{"formula": "Mg₂Ir₅CoB₂", "sg": "P4/mbm, tetragonal", "xc": "PBEsol", "mean atomic volume [Å3/atom]": 13}